formula; symmetry; functional; result
monoclinic V₂TiCr₂O₁₀; #11; r²SCAN+U; "density 4.08 g/cm³; energy above competing phases 18 meV/atom"
cubic Sn₂In₃Zn₃P₆; #217; r2SCAN; "density 4.84 g/cm³; energy above competing phases 198 meV/atom; cohesive energy 2.84 eV/atom"